{"formula": "Bi₃Au", "sg": "P4/mmm", "xc": "DFT (LDA)", "remark": "doubtful", "near-Fermi-level density of states (DOS, window half-width ≈ 0.2 eV) [states/eV per atom]": 0.405, "average band velocity magnitude at EF [10⁵ m/s]": 11.06, "relative energy E_rel (reference: Fm-3m structure) [meV atom⁻¹]": -23.03}
{"formula": "Cs2CdS2O6", "sg": "R-3m", "case": "at 3 GPa", "xc": "DFT (PBE)", "calculated energy gap [eV]": 3.1}
{"formula": "Sn₄InPdAu₂", "sg": "P2/m", "case": "+0.75% biaxial strain in the (001) plane", "xc": "WC", "near-Fermi-level density of states (DOS, window half-width ≈ 0.2 eV) [states/eV per atom]": 0.430}
{"formula": "Sn₄ZrS₁₀", "sg": "P-3m1", "xc": "MACE-MPA-0+D3(BJ) (machine-learned potential)", "cell volume per atom [Å3/atom]": 22}
{"formula": "Ni4FeRu3", "sg": "R-3m", "case": "at 7.5 GPa", "xc": "RPBE", "cell volume per atom [Å3/atom]": 12}
{"formula": "Fe₄NiMgO₈", "sg": "R3m", "case": "-2.4% biaxial strain in the (0001) plane, other dimensions held", "xc": "LAK", "remark": "not the ground state", "largest local spin magnetic moment μ_spin [Bohr magnetons]": 4.174}
{"formula": "ZnMgO₂", "sg": "P3m1", "case": "+1.6% uniaxial strain along [0001]", "xc": "PET-OMat-S (machine-learned potential)", "cell volume per atom [Å3/atom]": 12}
{"formula": "WC-type MoN", "sg": "P-6m2", "xc": "PBE+D3(BJ)", "near-Fermi-level density of states (DOS, window half-width ≈ 0.2 eV) [states/eV per atom]": 0.541, "total energy with respect to the NiAs structure type [meV atom⁻¹]": 92.51}
{"formula": "LaH₂F", "sg": "P6/mmm", "xc": "PW91", "VRH shear modulus G [GPa]": 22.71, "aggregate Young's modulus Y (VRH) [GPa]": 60.06, "single-crystal elastic constant C11 [GPa]": 104.3, "single-crystal elastic constant C12 [GPa]": 28.70, "single-crystal elastic constant C13 [GPa]": 9.01}
{"formula": "CuCl2", "sg": "P4/mmm", "xc": "PBE+D3(BJ)", "ρ_calc [g/cm³]": 2.987, "mean NN distance [angstrom]": 2.244, "length of lattice vector a [angstrom]": 4.487, "length of lattice vector c [angstrom]": 3.711, "minimum distance from Cu to any other atom [angstrom]": 2.244, "experiment": "CuCl2 (phase not stated): density = 3.4 g/cm³ (monoclinic crystals)"}
{"formula": "GaBSb₂", "sg": "R3m", "xc": "DFT (PBE)", "remark": "doubtful", "near-Fermi-level density of states (DOS, window half-width ≈ 0.2 eV) [states/eV per atom]": 0.044}
{"formula": "WPt6Al6", "sg": "Cm", "case": "-3% biaxial strain in the (001) plane, other dimensions held", "xc": "AM05", "near-Fermi-level density of states (DOS, window half-width ≈ 0.4 eV) [states/eV per atom]": 0.387}